Calculated properties

Crystal	Space group	Functional	Result
RbOH	No. 36	DFT-r2SCAN	r2SCAN band gap without spin-orbit coupling 4.33 eV
Ti2Pd3Au2	No. 12	DFT-r2SCAN	elastic constant C11 236 GPa; elastic constant C12 158 GPa; elastic constant C13 109 GPa; elastic constant C22 218 GPa; elastic constant C23 131 GPa; elastic constant C33 259 GPa
Hf2TaZn6	No. 191	DFT-r2SCAN	magnitude of CQ(Ta) 2986 MHz; frequency of the uppermost Ta NQR line 640 MHz; electric field gradient Vzz at Zn 4.60 ×10²¹ V/m²; η of the EFG at Zn 0.10; magnitude of CQ(Zn) 13.6 MHz; frequency of the uppermost Zn NQR line 4.06 MHz
BaPdZn	P63/mmc	DFT-r2SCAN	CIELAB lightness L* 78; a* -1; b* (CIELAB color) 8; colour coordinate C* (CIELAB) 8